According to DFT (LDA), TaMoS3Te in P3m1 (+1% (0001) biaxial strain) has a density of states within about 0.2 eV of the Fermi level of 0.680 states/eV per atom and a largest spin moment on one atom of 0.000 μB. At the DFT-PBEsol level, ordered Ta5Si0.5Ge0.5 in C2/m shows a mean distance from Ge to its 14 nearest neighbours of 2.979 Å and a mean distance from Si to its 14 nearest neighbours of 2.973 Å. At the LMBJ level, BeCdSi2P4 in I-4 shows a hole mass (harmonic mean over directions) of 0.389 m_e. At the SevenNet-l3i5 (machine-learned potential) level, CoAl2 in Fm-3m shows a lowest optical phonon at the zone centre (negative if imaginary) of 252.1 cm⁻¹.